Calculated properties

GFN1-xTB (tight binding) run on SiGe (Pmma), 4 + 4 superlattice finished: compression modulus = 79 GPa
r2SCAN run on Pb4GeCSn2 (P3m1), 1/1 SL finished: ΔHf = 0.6 eV/atom
PBEsol run on wurtzite gallium monophosphide (P6_3mc) finished: mh* (harmonic average over directions) = 0.222 mₑ; vs measured: GaP (phase not stated): hole mass 0.6 m_e (4 K)
PW91 run on ordered Mo0.5W0.5B2 (P-3m1), 4/4 SL finished: density of electronic states g(E) within roughly 0.4 eV on either side of the Fermi level = 0.290 states/eV per atom
PBE run on CoNiAsP (P-3m1), 2/2 SL finished: ΔHf = -0.3 eV/atom
optB88-vdW run on In2NSb (P-4m2) finished: ΔHf = 0.2 eV/atom
PET-MAD-S 1.6 (machine-learned potential) run on Cu-In-Sn compound Cu2In5Sn (P4mm) finished: atomic volume = 22 Å³ per atom
PBE+D3(BJ) run on InSe (indium(II) selenide), 2D sheet, parallel-stacked bilayer, Se on top of In finished: unit cell dimension a = 4.018 Å, avg. NN distance rNN = 2.656 Å, z_max − z_min of the atomic positions = 13.70 Å, distance between the centres of the two layers = 8.326 Å
SCAN run on PtSeTe, 2D sheet, bilayer, parallel stacking, Te over Te finished: density of electronic states g(E) within roughly 0.2 eV on either side of the Fermi level = 0.200 states/eV per atom
SevenNet-0 (machine-learned potential) run on HfSnCO (R3m) finished: atomic volume = 18 Å³ per atom
WC run on hafnium zirconium tungsten carbide (HfZrW2C2) (P3m1), 1/1 SL finished: calculated E_gap = 0.0 eV
LDA run on lithium bismuth titanium oxide (LiBiTi2O6) (R3) (remark: doubtful: it includes the strain energy of another functional's geometry) finished: ΔHf = -2.8 eV/atom